Simulation summary

[GAM] In2Al5N4As3 (space group R3m, no. 160): formation energy = 0.01 eV/atom
[optB88-vdW] BaO3 (space group Aea2, no. 41): formation energy = -1.84 eV/atom
[r²SCAN] Ti4Cd3 (space group P6/mmm, no. 191) (remark: doubtful): formation energy = 0.09 eV/atom
[LDA] CsNa2Sb (space group R-3m) (remark: doubtful: it relaxed to a cell whose proportions differ from the given one's by over 8%): formation energy = -0.50 eV/atom